First-principles data

| Crystal | Space group | Case | Functional | Remark | Result |
|---|---|---|---|---|---|
| CoFe₄Pt₃ | C2/m | - | SevenNet-l3i5 (machine-learned potential) | - | VRH shear modulus G 51.30 GPa; isotropic Young's modulus in the Voigt–Reuss–Hill (VRH) scheme 142.0 GPa; Hill-averaged Poisson ratio 0.384; longitudinal acoustic velocity (polycrystalline average) 4.499 km/s; shear sound speed (polycrystalline) 1.955 km/s; elastic Debye temperature θD 276.7 K |
| F₁₂MnSnTl₄ | R-3m | - | r²SCAN | - | a 6.050 Å; c-axis lattice parameter 29.58 Å; density 6.475 g/cm3; average nearest-neighbor distance 2.141 Å; shortest Tl–X distance (X in the first shell) 2.982 Å; longest Tl bond length in the first coordination shell 3.088 Å |
| MgNi₂Zr | P4/mmm | P4/mmm atomic arrangement with 33% mixed pairs | r²SCAN | - | calculated band gap 0.00 eV |
| Mo3ReS6Te2 | Imm2 | - | N12 | - | density of states N(E) averaged over approximately EF ± 0.4 eV 0.319 states/eV per atom |
| OsP | Pnma | - | SevenNet-0 (machine-learned potential) | - | volume 14.6 Å^3/atom |
| CGaTi₂ | R3m | ε_[1-100] = -2%, uniaxial | HSE | - | calculated band gap 0.00 eV |
| S₄Se₄TiZr₃ | P3m1 | ε_[1-100] = +0.5%, uniaxial | rev-vdW-DF2 | doubtful: the gap is so narrow that the bands may be crossed or inverted | calculated band gap 0.10 eV |
| Cu₂LaNi₂Y | P-3m1 | - | GGA-PBEsol | - | calculated band gap 0.00 eV |
| BiNa₂O₆Ta | R3 | - | SOGGA | - | directional harmonic mean hole mass ⟨1/mh*⟩⁻¹ 3.719 m_e |
| UPt2In | I4/mmm | +1% biaxial strain in the (001) plane | GGA-PBEsol | - | magnetic moment per atom 0.00 μ_B/atom |
| BaSrZr2O6 | Amm2 | +1% biaxial strain in the (100) plane | GGA-PBEsol | - | energy difference ΔE with respect to the unstrained lattice 2.674 meV atom⁻¹; mean in-plane normal stress in the tension-positive convention 3.160 GPa |
| In₄S₄Si | Cc | - | HSE | - | calculated band gap 0.97 eV |